Simulation summary

1. HfTaN [P3m1], on the lattice of HfZrN: PBEsol resistivity times mean free path, ρλ (in the basal plane) 31.04 10⁻¹⁶ Ω m², resistivity times mean free path, ρλ (along c) 22.28 10⁻¹⁶ Ω m²
2. Mg2PtAg [P4/mmm]: PBEsol resistivity times mean free path, ρλ (in the basal plane) 9.608 10⁻¹⁶ Ω m², resistivity times mean free path, ρλ (along c) 9.913 10⁻¹⁶ Ω m², Poisson's ratio (Hill average) 0.363, longitudinal speed of sound in a polycrystal 3.989 km/s, transverse speed of sound in a polycrystal 1.852 km/s, elastic Debye temperature 244.6 K
3. IrPtCu$_{2}$ [P4mm], lattice parameters set to IrNiCu$_{2}$ values: r2SCAN resistivity times mean free path, ρλ (in the basal plane) 6.167 10⁻¹⁶ Ω m², resistivity times mean free path, ρλ (along c) 11.04 10⁻¹⁶ Ω m²
4. Sr$_{5}$Ga [P4/mmm]: PBEsol resistivity times mean free path, ρλ (in the basal plane) 31.41 10⁻¹⁶ Ω m², resistivity times mean free path, ρλ (along c) 74.03 10⁻¹⁶ Ω m², Poisson's ratio (Hill average) 0.234, longitudinal speed of sound in a polycrystal 3.071 km/s, transverse speed of sound in a polycrystal 1.809 km/s, elastic Debye temperature 169.9 K
5. Ti3Si [I4/mmm], on the lattice of Ti3Ge: r2SCAN resistivity times mean free path, ρλ (in the basal plane) 12.31 10⁻¹⁶ Ω m², resistivity times mean free path, ρλ (along c) 14.84 10⁻¹⁶ Ω m²
6. HfTiMoNi [P4mm]: PBEsol resistivity times mean free path, ρλ (in the basal plane) 8.482 10⁻¹⁶ Ω m², resistivity times mean free path, ρλ (along c) 15.35 10⁻¹⁶ Ω m², Poisson's ratio (Hill average) 0.347, longitudinal speed of sound in a polycrystal 4.906 km/s, transverse speed of sound in a polycrystal 2.375 km/s, elastic Debye temperature 319.1 K
7. ZrZn$_{2}$Si [P4/mmm], lattice parameters set to TiZn$_{2}$Si values: PBEsol resistivity times mean free path, ρλ (in the basal plane) 12.02 10⁻¹⁶ Ω m², resistivity times mean free path, ρλ (along c) 16.94 10⁻¹⁶ Ω m²
8. LaRuIrGa2 [I-4m2]: PBEsol resistivity times mean free path, ρλ (in the basal plane) 28.21 10⁻¹⁶ Ω m², resistivity times mean free path, ρλ (along c) 18.04 10⁻¹⁶ Ω m², Poisson's ratio (Hill average) 0.357, longitudinal speed of sound in a polycrystal 4.197 km/s, transverse speed of sound in a polycrystal 1.979 km/s, elastic Debye temperature 251.3 K
9. CsCl-type RuAl, -3.6% axial strain along [001] at fixed cross-section: PBEsol resistivity times mean free path, ρλ (in the basal plane) 5.578 10⁻¹⁶ Ω m², resistivity times mean free path, ρλ (along c) 5.049 10⁻¹⁶ Ω m², energy relative to the unstrained cell 19.84 meV/atom, uniaxial stress, positive in tension -14.12 GPa
10. Au$_{3}$Ag [P$\bar{6}$m2]: r2SCAN resistivity times mean free path, ρλ (in the basal plane) 7.916 10⁻¹⁶ Ω m², resistivity times mean free path, ρλ (along c) 12.19 10⁻¹⁶ Ω m²
11. BaPdLi$_{2}$ [R$\bar{3}$m], lattice parameters set to BaPdAg$_{2}$ values: PBEsol resistivity times mean free path, ρλ (in the basal plane) 24.42 10⁻¹⁶ Ω m², resistivity times mean free path, ρλ (along c) 29.20 10⁻¹⁶ Ω m²
12. ScPd$_{2}$Zn [P4/mmm]: r2SCAN resistivity times mean free path, ρλ (in the basal plane) 18.55 10⁻¹⁶ Ω m², resistivity times mean free path, ρλ (along c) 7.264 10⁻¹⁶ Ω m²
13. YRh2Sn [I4/mmm]: r2SCAN resistivity times mean free path, ρλ (in the basal plane) 45.48 10⁻¹⁶ Ω m², resistivity times mean free path, ρλ (along c) 6.988 10⁻¹⁶ Ω m²
14. IrPt$_{3}$ [I4/mmm]: r²SCAN+rVV10 resistivity times mean free path, ρλ (in the basal plane) 4.548 10⁻¹⁶ Ω m², resistivity times mean free path, ρλ (along c) 5.997 10⁻¹⁶ Ω m²
15. TaInS$_{2}$ [P$\bar{6}$m2], +2.4% axial strain along [0001] at fixed cross-section: PBEsol resistivity times mean free path, ρλ (in the basal plane) 18.59 10⁻¹⁶ Ω m², resistivity times mean free path, ρλ (along c) 32.52 10⁻¹⁶ Ω m², uniaxial stress, positive in tension 2.961 GPa
16. Nb$_{2}$WMo$_{2}$ [I4/mmm]: PBEsol resistivity times mean free path, ρλ (in the basal plane) 6.718 10⁻¹⁶ Ω m², resistivity times mean free path, ρλ (along c) 8.114 10⁻¹⁶ Ω m², Poisson's ratio (Hill average) 0.323, longitudinal speed of sound in a polycrystal 5.752 km/s, transverse speed of sound in a polycrystal 2.943 km/s, elastic Debye temperature 388.0 K
17. TaW$_{2}$Ru$_{2}$ [I4/mmm]: PBEsol resistivity times mean free path, ρλ (in the basal plane) 7.538 10⁻¹⁶ Ω m², resistivity times mean free path, ρλ (along c) 15.56 10⁻¹⁶ Ω m², Poisson's ratio (Hill average) 0.386, longitudinal speed of sound in a polycrystal 4.687 km/s, transverse speed of sound in a polycrystal 2.022 km/s, elastic Debye temperature 273.2 K
18. Rh$_{2}$PdSb [I4/mmm]: r2SCAN resistivity times mean free path, ρλ (in the basal plane) 10.69 10⁻¹⁶ Ω m², resistivity times mean free path, ρλ (along c) 7.201 10⁻¹⁶ Ω m²
19. TaW$_{4}$Ru [P$\bar{3}$m1]: PBEsol resistivity times mean free path, ρλ (in the basal plane) 11.24 10⁻¹⁶ Ω m², resistivity times mean free path, ρλ (along c) 7.507 10⁻¹⁶ Ω m², Poisson's ratio (Hill average) 0.312, longitudinal speed of sound in a polycrystal 5.146 km/s, transverse speed of sound in a polycrystal 2.691 km/s, elastic Debye temperature 358.6 K
20. BeCu$_{2}$ [I4/mmm], lattice parameters set to BeAu$_{2}$ values: r2SCAN resistivity times mean free path, ρλ (in the basal plane) 8.328 10⁻¹⁶ Ω m², resistivity times mean free path, ρλ (along c) 9.399 10⁻¹⁶ Ω m²
21. LaScS$_{2}$ [P4/mmm], lattice parameters set to LaYS$_{2}$ values: PBEsol resistivity times mean free path, ρλ (in the basal plane) 10.89 10⁻¹⁶ Ω m², resistivity times mean free path, ρλ (along c) 10.50 10⁻¹⁶ Ω m²
22. BaCo$_{2}$Si$_{2}$ [I4/mmm]: r2SCAN resistivity times mean free path, ρλ (in the basal plane) 30.59 10⁻¹⁶ Ω m², resistivity times mean free path, ρλ (along c) 20.70 10⁻¹⁶ Ω m², Poisson's ratio (Hill average) 0.221, longitudinal speed of sound in a polycrystal 5.194 km/s, transverse speed of sound in a polycrystal 3.109 km/s, elastic Debye temperature 386.0 K
23. WIr [I4$_{1}$/amd]: PBEsol resistivity times mean free path, ρλ (in the basal plane) 8.163 10⁻¹⁶ Ω m², resistivity times mean free path, ρλ (along c) 5.684 10⁻¹⁶ Ω m²
24. CaRuAl2 [P4/mmm], on the lattice of CaRuGa2: PBEsol resistivity times mean free path, ρλ (in the basal plane) 15.62 10⁻¹⁶ Ω m², resistivity times mean free path, ρλ (along c) 22.18 10⁻¹⁶ Ω m²
25. WPt$_{3}$ [P4/mmm]: r2SCAN resistivity times mean free path, ρλ (in the basal plane) 5.569 10⁻¹⁶ Ω m², resistivity times mean free path, ρλ (along c) 11.94 10⁻¹⁶ Ω m²
26. AgLa$_{2}$Y [P4mm], lattice parameters set to MgLa$_{2}$Y values: PBEsol resistivity times mean free path, ρλ (in the basal plane) 10.00 10⁻¹⁶ Ω m², resistivity times mean free path, ρλ (along c) 15.62 10⁻¹⁶ Ω m²
27. LaAuCuGa [R3m], on the lattice of LaNiCuGa: r2SCAN resistivity times mean free path, ρλ (in the basal plane) 9.613 10⁻¹⁶ Ω m², resistivity times mean free path, ρλ (along c) 28.31 10⁻¹⁶ Ω m²
28. LaCuN [P42/mmc]: PBEsol resistivity times mean free path, ρλ (in the basal plane) 10.59 10⁻¹⁶ Ω m², resistivity times mean free path, ρλ (along c) 12.61 10⁻¹⁶ Ω m², Poisson's ratio (Hill average) 0.315, longitudinal speed of sound in a polycrystal 5.099 km/s, transverse speed of sound in a polycrystal 2.648 km/s, elastic Debye temperature 345.3 K
29. ZnLaRu$_{2}$Ge$_{2}$ [P4mm]: PBEsol resistivity times mean free path, ρλ (in the basal plane) 21.89 10⁻¹⁶ Ω m², resistivity times mean free path, ρλ (along c) 30.05 10⁻¹⁶ Ω m², Poisson's ratio (Hill average) 0.398
30. NbCd$_{2}$ [P6/mmm]: r2SCAN resistivity times mean free path, ρλ (in the basal plane) 39.51 10⁻¹⁶ Ω m², resistivity times mean free path, ρλ (along c) 11.44 10⁻¹⁶ Ω m²
31. CaRh$_{3}$InGe [P$\bar{6}$m2]: PBEsol resistivity times mean free path, ρλ (in the basal plane) 32.07 10⁻¹⁶ Ω m², resistivity times mean free path, ρλ (along c) 5.382 10⁻¹⁶ Ω m², Poisson's ratio (Hill average) 0.336, longitudinal speed of sound in a polycrystal 4.873 km/s, transverse speed of sound in a polycrystal 2.425 km/s, elastic Debye temperature 308.0 K
32. Sr2NiAuN [P4/mmm]: PBEsol resistivity times mean free path, ρλ (in the basal plane) 29.14 10⁻¹⁶ Ω m², resistivity times mean free path, ρλ (along c) 9.286 10⁻¹⁶ Ω m², Poisson's ratio (Hill average) 0.281, longitudinal speed of sound in a polycrystal 4.125 km/s, transverse speed of sound in a polycrystal 2.278 km/s, elastic Debye temperature 277.7 K